{"formula": "ZrSeTe", "sg": "P-3m1", "xc": "r²SCAN+D3(BJ)", "heat of formation [eV per atom]": -1.3}
{"formula": "intermetallic TiCo2Rh", "sg": "P4/mmm", "xc": "MACE-MPA-0 (machine-learned potential)", "heat of formation [eV per atom]": -0.4}
{"formula": "lithium sodium tantalum selenide LiNaTa2Se6", "sg": "Amm2", "xc": "AM05", "remark": "doubtful: it includes the strain energy of another functional's geometry", "heat of formation [eV per atom]": -0.6}
{"formula": "intermetallic RhAuCd2In2", "sg": "P4mm", "case": "1/1 superlattice", "xc": "hybrid DFT (HSE06)", "heat of formation [eV per atom]": -0.3}
{"formula": "rubidium aluminum arsenide RbAlAs", "sg": "C2/m", "xc": "rSCAN", "remark": "doubtful: it includes the strain energy of another functional's geometry", "heat of formation [eV per atom]": -0.6}
{"formula": "TaOF2", "sg": "P4/mmm", "xc": "DFT (LDA)", "remark": "doubtful: it includes the strain energy of another functional's geometry", "heat of formation [eV per atom]": -3.1}
{"formula": "InGa3N2As2", "sg": "P-4m2", "xc": "PET-OMat-S (machine-learned potential)", "heat of formation [eV per atom]": -0.1}
{"formula": "Mg2LiY", "sg": "P4/mmm", "case": "1 + 1 superlattice", "xc": "MACE-MPA-0 (machine-learned potential)", "heat of formation [eV per atom]": -0.1}